Calculated properties

[r²SCAN] Ce4Tm11S22(001) slab [No. 12], terminated by S over S: perpendicular relaxation of the outermost sulfur atoms away from the slab's central plane = -0.56 angstrom
[r²SCAN] Ca4TiN4(101) slab [No. 2], terminated by Ca over CaN: perpendicular relaxation of the outermost calcium atoms away from the slab's central plane = -0.05 angstrom